{"compound": "Li2EuYbSb2", "space_group": "Pmn21", "method": "r2SCAN", "formation enthalpy [eV atom⁻¹]": -1.08}
{"compound": "Cs₂Sr₈S₉", "space_group": "No. 166", "method": "r2SCAN", "calculated band-gap energy [eV]": 1.25}
{"compound": "LaAlGe", "space_group": "P42mc", "method": "r2SCAN", "charge-current spin polarization P_j (majority spin positive) [%]": 0.0}
{"compound": "ThI₂Br₂", "space_group": "No. 74", "method": "an optimally tuned hybrid (PBE-based)", "tuned amount of Fock exchange in the short range [%]": 44.5, "spread of the WF selected for tuning [Å²]": 2.56}
{"compound": "KMnHCl₂", "space_group": "No. 123", "method": "r2SCAN+U+rVV10", "formation enthalpy [eV atom⁻¹]": -1.36}
{"compound": "VPO₄·2H₂O", "space_group": "No. 14", "method": "r2SCAN+U+rVV10", "remark": "the magnetic order is undecided", "net spin moment [Bohr magnetons per atom]": 0.17}
{"compound": "caesium dihydrogen arsenate", "space_group": "No. 43", "method": "PBE", "net spin moment [Bohr magnetons per atom]": 0.00}
{"compound": "Ba₂Ca₂Mn₃O₉", "space_group": "No. 44", "method": "r2SCAN", "mass per unit volume [g cm⁻³]": 5.26, "cohesive energy (E_coh) [eV atom⁻¹]": 5.35}
{"compound": "Cs₂NbVBr₆", "space_group": "No. 164", "method": "r2SCAN+rVV10", "formation enthalpy [eV atom⁻¹]": -1.47}
{"compound": "Cs₄SnF₆", "space_group": "No. 8", "method": "r2SCAN+rVV10", "net spin moment [Bohr magnetons per atom]": 0.00}
{"compound": "ordered BaTe₀.₈Se₀.₂", "space_group": "No. 87", "system": "temperature: 300", "method": "Boltzmann equation in PET-MAD (on a structure that the potential relaxed and DFT didn't)", "mean free path above which phonons carry half of the heat at 300 K (Boltzmann transport, machine-learned potential) [nm]": 27.4}
{"compound": "CrVCl₄", "space_group": "No. 15", "method": "PBE+U", "formation enthalpy [eV atom⁻¹]": -1.52}